First-principles data

According to r²SCAN, Ag2Zn5Ga5 in C2/m has a width of the hyperbolic region of 0.00 eV and an average interband contribution to Im(ε) in the 800–2500 nm range of 95.
According to r²SCAN, Ga$_5$RuMg in P4/mmm has a ρλ figure of merit along the worst transport axis of 16.9 ×10⁻¹⁶ Ω m².
According to r²SCAN, Hf2AgAu3 in P4mm has an electronic DOS at the Fermi energy of 0.29 per eV per atom.
At the r²SCAN level, InZnTiZr in P4mm shows an electronic DOS at the Fermi energy of 0.54 per eV per atom.
According to HSE06, Fr$_2$ZnFeC$_6$N$_6$ in Fm-3m has a computed min. direct gap of 6.03 eV, a computed E$_g$ (with SOC) of 5.69 eV and a computed minimum direct band gap with spin-orbit coupling of 6.00 eV.
According to r2SCAN+rVV10, UPb$_2$S$_4$ in Pbam has a m$_e$* of 2.70 m_0.
At the r²SCAN level, Ruddlesden–Popper Ti$_2$Ho$_2$O$_5$S$_2$ shows a hole effective mass in the ab plane of 0.52 m_0.
At the r2SCAN+U level, CrAlGaF$_6$ in C2 shows an average QTAIM atomic volume of Ga of 24.2 Å³, an average QTAIM atomic volume of Al of 3.0 Å³, an average QTAIM atomic volume of Cr of 11.5 Å³ and an average QTAIM atomic volume of F of 15.5 Å³.